Calculated properties

Compound & System & Theory & Remark & q_Bader of the kicked Si (before the kick) [e] & avg. Bader charge (bonded Si neighbors, pre-kick) [e] \\
\hline
bare buckled-dimer Si(100)-p(2×2) + F (5.1 nm⁻²) & recoil ejection of SiF from the surface, center-of-mass impulse on SiF along the outward normal, with its Si atom 1.51 Å below the highest atom and 3 Si-Si bonds to the substrate, cell area 1.18 nm², T = 0 K & r²SCAN & Bader's method divides the host's own bonds unreliably & 0.83 & 0.26 \\